First-principles data

compound & symmetry & system & method & remark & result \\
\hline
gaseous As(OMe)⁻ & - & doublet, anion of: methoxoarsenic & ωB97X-D3(BJ) & - & zero-point energy 1.108 eV; lowest harmonic wavenumber 124 cm-1; highest harmonic wavenumber 3010 cm-1 \\
hexagonal La₂O₃ & - & C_O, charge -1, spin 1/2, on the O site with 6 La at a mean 2.73 Å, about D3d symmetry, nucleus: O with 4 La at 2.35 to 2.48 Å, 4.6 Å from the atom with the most spin, mean of 6 alike & HSE & - & principal ¹⁷O hyperfine value (smallest in size) 0.07 MHz; principal ¹⁷O hyperfine value (middle in size) 0.45 MHz; principal ¹⁷O hyperfine value (largest in size) 0.57 MHz; core-polarization part of the isotropic ¹⁷O hyperfine coupling -0.04 MHz \\
PtSi & Pnma & free-standing 0.72 nm thick (010) film, 4 atomic layers, 300 K, current along [001] & RPBE on rescaled r²SCAN geometries & not checked against measurements & ballistic conductance per width 3.56 G₀/nm; ballistic conductance per cross-sectional area 0.377 ×10¹⁵ S/m²; ratio to the bulk's ballistic conductance per area 0.983; ratio to the bulk's conductivity (at the same constant relaxation time) 0.538 \\
bulk solid phase of TiO₂ & P42/mnm & etch reaction TiO2(s) + 4 CF3COOH(g) → Ti(CF3COO)4(g) + 2 H2O(g) & HSE06-D3(BJ)//r²SCAN+rVV10 & only r2SCAN+rVV10 has a lab check's verdict & overall reaction energy per atom removed 1.34 eV \\